crystal, symmetry, system, functional, mean nearest-neighbour distance [Å], separation of the film's two opposite outermost atomic planes [Å], shortest nearest-neighbor distance [Å]
NaCuAs, "P63/mmc, hexagonal", "(11-20)-oriented surface, 8.1 Å film", GGA-PBE, 2.536, 6.433, 2.268